Simulation summary

ScAuO2 (R-3m), +1% biaxial strain in the (0001) plane | MACE-MPA-0+D3(BJ) (machine-learned potential) | strain energy per atom: 1.509 meV per atom | avg. in-plane stress (+ = tension): 1.728 GPa